Calculated properties

The Ca_Al–Hᵢ center in wurtzite AlN in P6₃mc (charge -1, spin 1/2, about Cs symmetry, nucleus: Al with 4 N at 1.82 to 1.91 Å, 3.91 Å from the atom with the most spin, mean of 2 alike) was studied in PBEsol on HSE06 geometries (remark: this charge is never the stable one), where its e²qQ/h of ²⁷Al equals -4.06 MHz and its net spin within the atom's Voronoi cell equals 0.016 electrons.
Within r²SCAN on HSE06 geometries, the Ca_Al–Cl_O center in sapphire (Al₂O₃) (charge +1, spin 1/2, about C1 symmetry, nucleus: Al with 6 O at 1.78 to 2.22 Å, 2.22 Å from the atom with the most spin) is found to have an e²qQ/h of ²⁷Al of -7.53 MHz and a net spin within the atom's Voronoi cell of -0.005 electrons.
Within DD-PBE0 on HSE06 geometries, Al on C's site next to a vacancy of C in C in Fd-3m (charge -1, spin 1, about D3d symmetry, nucleus: Al with 6 C at 2.02 Å, part of the defect, 2.02 Å from the atom with the most spin) is found to have an e²qQ/h of ²⁷Al of 0.34 MHz and a net spin within the atom's Voronoi cell of 0.046 electrons.